r2SCAN meta-GGA run on Al2 Hg1 O6 Si1 in C2 finished: computed derivative of the energy gap with respect to ln V = -3.84 eV, hydrostatic pressure coefficient of Eg = 28.4 meV per GPa, computed change in the minimum direct gap per unit volumetric strain = -4.66 eV
r2SCAN meta-GGA run on TiTaFeCoAs2 in Pmn21 finished: computed derivative of the energy gap with respect to ln V = -0.41 eV, hydrostatic pressure coefficient of Eg = 2.1 meV per GPa, computed change in the minimum direct gap per unit volumetric strain = -1.73 eV
r2SCAN+U run on 2H-CuAlO₂ in P6₃/mmc finished: computed derivative of the energy gap with respect to ln V = -3.57 eV, hydrostatic pressure coefficient of Eg = 20.0 meV per GPa, computed change in the minimum direct gap per unit volumetric strain = 0.99 eV